formula & symmetry & theory & result \\
\hline
ULaPb$_{2}$S$_{6}$ & R3, No. 146 & r2SCAN+rVV10 & electron density-of-states effective mass 8.5 m0; CB effective density of states at 300 K 6.2e+20 per cm³; energy separation to the next conduction band of the same spin 0.02 eV; DOS effective mass m*$_{DOS}$ (holes) 14 m0; effective valence band density of states (300 K) 1.3e+21 per cm³; valence-band separation E$_{v1}$ − E$_{v2}$ within the VBM spin channel 0.18 eV \\
TiAl$_{2}$Cl$_{8}$ & P2$_{1}$/c, No. 14 & r2SCAN+U+rVV10 & electron density-of-states effective mass 17 m0; CB effective density of states at 300 K 1.7e+21 per cm³; energy separation to the next conduction band of the same spin 0.00 eV; DOS effective mass m*$_{DOS}$ (holes) 22 m0; effective valence band density of states (300 K) 2.5e+21 per cm³; valence-band separation E$_{v1}$ − E$_{v2}$ within the VBM spin channel 0.00 eV \\
RbMgMoCl6 & P312 & r2SCAN+U+rVV10 & electron density-of-states effective mass 6.2 m0; CB effective density of states at 300 K 3.9e+20 per cm³; energy separation to the next conduction band of the same spin 0.03 eV; opposite-spin CB edge relative to the overall CB minimum 0.37 eV; hole effective mass m$_{h}$* 9.0 m0; DOS effective mass m*$_{DOS}$ (holes) 6.6 m0 \\
CeAgNaCl$_{6}$ & P-31c, No. 163 & r2SCAN+rVV10 & electron density-of-states effective mass 48 m0; CB effective density of states at 300 K 8.2e+21 per cm³; spacing of the two lowest CBs 0.00 eV; hole effective mass m$_{h}$* 18 m0; DOS effective mass m*$_{DOS}$ (holes) 18 m0; effective valence band density of states (300 K) 1.9e+21 per cm³ \\
SnNpHgBr$_{6}$ & P312, No. 149 & r2SCAN+rVV10 & electron density-of-states effective mass 13 m0; CB effective density of states at 300 K 1.1e+21 per cm³; energy separation to the next conduction band of the same spin 0.00 eV; opposite-spin CB edge relative to the overall CB minimum 0.68 eV; hole effective mass m$_{h}$* 1.2 m0; DOS effective mass m*$_{DOS}$ (holes) 0.72 m0 \\
Li$_{2}$C$_{2}$ & Immm, No. 71 & r2SCAN & electron density-of-states effective mass 0.71 m0; CB effective density of states at 300 K 1.5e+19 per cm³; spacing of the two lowest CBs 2.15 eV; hole effective mass m$_{h}$* 2.2 m0; DOS effective mass m*$_{DOS}$ (holes) 5.0 m0; effective valence band density of states (300 K) 2.8e+20 per cm³ \\
CsNaN$_{2}$H$_{4}$ & P3$_{2}$21, No. 154 & r2SCAN & electron density-of-states effective mass 0.43 m0; CB effective density of states at 300 K 7.2e+18 per cm³; spacing of the two lowest CBs 1.51 eV; hole effective mass m$_{h}$* 21 m0; DOS effective mass m*$_{DOS}$ (holes) 15 m0; effective valence band density of states (300 K) 1.5e+21 per cm³ \\
Mo$_{2}$Na$_{2}$O$_{7}$ & Cmce, No. 64 & r2SCAN & electron density-of-states effective mass 12 m0; CB effective density of states at 300 K 1.1e+21 per cm³; spacing of the two lowest CBs 0.00 eV; hole effective mass m$_{h}$* 8.5 m0; DOS effective mass m*$_{DOS}$ (holes) 14 m0; effective valence band density of states (300 K) 1.3e+21 per cm³ \\
Ba$_{5}$O$_{14}$P$_{3}$ & P6$_{3}$/m, No. 176 & r2SCAN & electron density-of-states effective mass 11 m0; CB effective density of states at 300 K 8.8e+20 per cm³; energy separation to the next conduction band of the same spin 4.14 eV; hole effective mass m$_{h}$* 38 m0; DOS effective mass m*$_{DOS}$ (holes) 12 m0; effective valence band density of states (300 K) 1e+21 per cm³ \\
Bi$_{3}$O$_{4}$At & P4/mmm, No. 123 & r2SCAN & electron density-of-states effective mass 0.22 m0; CB effective density of states at 300 K 2.6e+18 per cm³; spacing of the two lowest CBs 1.77 eV; hole effective mass m$_{h}$* 0.58 m0; DOS effective mass m*$_{DOS}$ (holes) 2.7 m0; effective valence band density of states (300 K) 1.1e+20 per cm³ \\
CaGeN$_{2}$ & Pna2$_{1}$, No. 33 & r2SCAN & electron density-of-states effective mass 0.33 m0; CB effective density of states at 300 K 4.8e+18 per cm³; spacing of the two lowest CBs 0.90 eV; hole effective mass m$_{h}$* 3.5 m0; DOS effective mass m*$_{DOS}$ (holes) 9.5 m0; effective valence band density of states (300 K) 7.3e+20 per cm³ \\
C$_{3}$H$_{2}$O$_{4}$ & P4$_{1}$2$_{1}$2, No. 92 & r2SCAN+rVV10 & electron density-of-states effective mass 15 m0; CB effective density of states at 300 K 1.5e+21 per cm³; spacing of the two lowest CBs 0.00 eV; hole effective mass m$_{h}$* 16 m0; DOS effective mass m*$_{DOS}$ (holes) 28 m0; effective valence band density of states (300 K) 3.8e+21 per cm³ \\
BaSrY4Cu2O10 & Pmc21 & r2SCAN & electron density-of-states effective mass 14 m0; CB effective density of states at 300 K 1.3e+21 per cm³; energy separation to the next conduction band of the same spin 0.00 eV; hole effective mass m$_{h}$* 20 m0; DOS effective mass m*$_{DOS}$ (holes) 16 m0; effective valence band density of states (300 K) 1.5e+21 per cm³ \\
RuLiNa$_{3}$O$_{5}$ & P-1, No. 2 & r2SCAN & electron density-of-states effective mass 7.6 m0; CB effective density of states at 300 K 5.3e+20 per cm³; energy separation to the next conduction band of the same spin 0.05 eV; hole effective mass m$_{h}$* 28 m0; DOS effective mass m*$_{DOS}$ (holes) 17 m0; effective valence band density of states (300 K) 1.7e+21 per cm³ \\
ThAuCsTe$_{3}$ & Cmcm, No. 63 & r2SCAN+rVV10 & electron density-of-states effective mass 1.8 m0; CB effective density of states at 300 K 6.1e+19 per cm³; spacing of the two lowest CBs 0.00 eV; hole effective mass m$_{h}$* 0.56 m0; DOS effective mass m*$_{DOS}$ (holes) 0.95 m0; effective valence band density of states (300 K) 2.3e+19 per cm³ \\
ZnBiF$_{5}$ & C2/c, No. 15 & r2SCAN & electron density-of-states effective mass 1.1 m0; CB effective density of states at 300 K 2.9e+19 per cm³; spacing of the two lowest CBs 0.60 eV; hole effective mass m$_{h}$* 1.6 m0; DOS effective mass m*$_{DOS}$ (holes) 2.8 m0; effective valence band density of states (300 K) 1.2e+20 per cm³ \\
C$_{28}$H$_{26}$N$_{4}$NiS$_{4}$ & P-1, No. 2 & r2SCAN+rVV10 & electron density-of-states effective mass 10 m0; CB effective density of states at 300 K 8e+20 per cm³; spacing of the two lowest CBs 0.13 eV; hole effective mass m$_{h}$* 13 m0; DOS effective mass m*$_{DOS}$ (holes) 9.2 m0; effective valence band density of states (300 K) 7e+20 per cm³ \\
K3La3PuO8 & R-3m & r2SCAN & electron density-of-states effective mass 8.1 m0; CB effective density of states at 300 K 5.8e+20 per cm³; energy separation to the next conduction band of the same spin 0.04 eV; opposite-spin CB edge relative to the overall CB minimum 0.95 eV; hole effective mass m$_{h}$* 7.5 m0; DOS effective mass m*$_{DOS}$ (holes) 5.4 m0 \\
ThInTlCl$_{6}$ & P-31c, No. 163 & r2SCAN+rVV10 & electron density-of-states effective mass 7.6 m0; CB effective density of states at 300 K 5.2e+20 per cm³; spacing of the two lowest CBs 0.00 eV; hole effective mass m$_{h}$* 8.1 m0; DOS effective mass m*$_{DOS}$ (holes) 5.1 m0; effective valence band density of states (300 K) 2.9e+20 per cm³ \\
Rb$_{3}$I$_{2}$Br & P-3m1, No. 164 & r2SCAN+rVV10 & electron density-of-states effective mass 0.36 m0; CB effective density of states at 300 K 5.4e+18 per cm³; spacing of the two lowest CBs 1.24 eV; hole effective mass m$_{h}$* 3.3 m0; DOS effective mass m*$_{DOS}$ (holes) 4.7 m0; effective valence band density of states (300 K) 2.6e+20 per cm³ \\
ZnHg$_{2}$PbF$_{8}$ & P2/m, No. 10 & r2SCAN & electron density-of-states effective mass 1.8 m0; CB effective density of states at 300 K 6.1e+19 per cm³; spacing of the two lowest CBs 1.21 eV; hole effective mass m$_{h}$* 4.2 m0; DOS effective mass m*$_{DOS}$ (holes) 7.5 m0; effective valence band density of states (300 K) 5.2e+20 per cm³ \\
Pt$_{2}$Sc$_{2}$SbAs & Pm, No. 6 & r2SCAN & electron density-of-states effective mass 0.059 m0; CB effective density of states at 300 K 3.6e+17 per cm³; spacing of the two lowest CBs 0.54 eV; hole effective mass m$_{h}$* 0.33 m0; DOS effective mass m*$_{DOS}$ (holes) 0.91 m0; effective valence band density of states (300 K) 2.2e+19 per cm³ \\
AlCuTlF$_{6}$ & C2, No. 5 & r2SCAN & electron density-of-states effective mass 13 m0; CB effective density of states at 300 K 1.1e+21 per cm³; energy separation to the next conduction band of the same spin 3.30 eV; opposite-spin CB edge relative to the overall CB minimum 3.34 eV; hole effective mass m$_{h}$* 31 m0; DOS effective mass m*$_{DOS}$ (holes) 14 m0 \\
CrLi$_{2}$PoO$_{6}$ & R3, No. 146 & r2SCAN & electron density-of-states effective mass 13 m0; CB effective density of states at 300 K 1.2e+21 per cm³; spacing of the two lowest CBs 0.08 eV; hole effective mass m$_{h}$* 4.7 m0; DOS effective mass m*$_{DOS}$ (holes) 11 m0; effective valence band density of states (300 K) 9.2e+20 per cm³ \\